First-principles data

- BaAl2 (Imma): PBE magnetic moment 0.00 μB per atom